Calculated properties

Ag2S in P212121, (001) surface, 10.6 Å film by r²SCAN+D3(BJ) → ionization potential 5.54 eV